Calculations on Co_Hf in ordered Hf0.5Zr0.5O2 (space group Pc, monoclinic) (polar orthorhombic phase, Hf and Zr in alternate (001) planes, charge -2, spin 3/2, about C1 symmetry, nucleus: Hf with 7 O at 2.04 to 2.30 Å, 3.71 Å from the atom with the most spin) with PBEsol on HSE06 geometries (remark: hardly checked against measurements for such a metal; the isotropic part lacks core polarization) yield an isotropic component of the ¹⁷⁷Hf hyperfine tensor of 1.31 MHz and a ¹⁷⁷Hf anisotropic hyperfine parameter b (A∥ = a + 2b) of 0.17 MHz.